First-principles data

CeCuSbF in P4/nmm by r2SCAN meta-GGA -> volume 19.4 Å³/atom
Cs13Fe2O5 in P321 by r2SCAN meta-GGA -> volume 68.1 Å³/atom
CuNbI6 in P-1 by r2SCAN+rVV10 -> volume 35.1 Å³/atom
ZnMn2(BO3)2 in P21212 by r2SCAN meta-GGA -> volume 10.0 Å³/atom